First-principles data

With HSE06, we obtain for interstitial hydrogen in amorphous indium silicon oxide (In:Si = 14:1) (number of atoms: 152, sample index: 3, Fermi level: CBM, reference: ½H2) (remark: a learned potential made the glass; the activation energy is too high, to judge by measurements on In-Ga-Zn oxides) a lowest formation energy plus long-range migration barrier (charge +1) of -0.33 eV.